Computed values

HSE06 (relaxed in HSE06) run on self-trapped hole center in the peroxide configuration (q = +2) in a-InGaZnO4 (quench rate 3 K ps⁻¹), on atoms within a few Å of an O site at the top of the valence band, originally bonded to Zn at 1.89 Å, Zn at 1.94 Å, Zn at 1.99 Å, Zn at 2.10 Å (remark: a learned potential made the glass; not checked against measurements, and a related check on crystals missed; one site in one model; a lower form of another sort isn't counted) finished: effective correlation energy U = -1.50 eV